Al5Au3Sc2 in Cmc2_1, No. 36
functional: r2SCAN
nearest neighbours (Au–Al): 2.52 Å
nearest neighbours (Sc–Au): 2.78 Å
nearest neighbours (Sc–Al): 2.95 Å